An O atom (bonded to 1 In and 2 Ga; 3.07 Å from the defect) at interstitial H (charge -1; as H on metal; nearest metals In at 1.8 Å, In at 1.9 Å, Zn at 2.6 Å, Ga at 2.8 Å and In at 3.4 Å) in low-density amorphous InGaZnO<sub>4</sub> (5.24 g/cm³) was studied in HSE06 on r²SCAN geometries (remark: such values missed their lab check; a learned potential made the glass; usually not the lowest form at this charge; includes a lasting rearrangement of the glass; the sign means little, as η is near 1), where its ¹⁷O quadrupolar coupling constant C_Q equals -5.12 MHz.